Calculated properties

When wurtzite BN (+1% [0001] uniaxial strain) is calculated with GW (G₀W₀@LDA), the theoretical band gap is 7.03 eV. Measurements on unstrained BN (hexagonal, P63/mmc) find a band gap of 6.4 eV (approximate).
When As5Ga6P [Cm] (under biaxial strain of -0.75% in the (001) plane) is calculated with HSE06@PBE, the theoretical band gap is 1.20 eV.